When NiCu2Au8 intermetallic (No. 12) is calculated with DFT (r2SCAN), the Ni-3d N(E_F) per eV per Ni atom is 1.31, the Cu-3d N(E_F) per eV per Cu atom is 0.098 and the Au-5d N(E_F) per eV per Au atom is 0.089.
We ran DFT (r2SCAN) on DyPdTl intermetallic (No. 189) and found that its Dy-5d N(E_F) per eV per Dy atom is 1.01, its Pd-4d N(E_F) per eV per Pd atom is 0.19, its Tl-6s N(E_F) per eV per Tl atom is 0.028 and its Tl-6p N(E_F) per eV per Tl atom is 0.84.
We ran DFT (r2SCAN) on ZrNbAl intermetallic (No. 139) and found that its Zr-4d N(E_F) per eV per Zr atom is 1.22, its Nb-4d N(E_F) per eV per Nb atom is 1.05 and its Al-3p N(E_F) per eV per Al atom is 0.21.
When Rh2CdIn intermetallic (No. 225) is calculated with DFT (r2SCAN), the Rh-4d N(E_F) per eV per Rh atom is 0.59, the Cd-4d N(E_F) per eV per Cd atom is 0.013, the In-5s N(E_F) per eV per In atom is 0.030 and the In-5p N(E_F) per eV per In atom is 0.13.